{"compound": "Ag1 Lu3 O6", "space_group": "P2/m", "method": "PBEsol", "enthalpy of formation [eV per atom]": -2.7}